RPBE//r2SCAN+rVV10 run on bare cubic TaN(100), distorted, inhibitor layer of trimethoxy(propyl)silane (bound by Si(nPr)(OMe)3 → SiC6H15O3* + ½ H2), 1.54 nm² cell (remark: r2SCAN+rVV10 missed its lab check on layers' densities and losses; its electronic state is in doubt) finished: reaction energy per additional molecule on increasing the coverage from 0 to 0.6 nm⁻² = 0.22 eV
rev-vdW-DF2//r2SCAN+rVV10 run on bare Ru(0001) surface, inhibitor layer of (tert-butyl)(dimethylamino)dimethylsilane (bound by SiMe2(tBu)(NMe2) → SiC8H20N* + ½ H2), 1.57 nm² supercell (remark: r2SCAN+rVV10 missed its lab check on layers' densities and losses) finished: reaction energy per additional molecule on increasing the coverage from 0 to 0.6 nm⁻² = -1.28 eV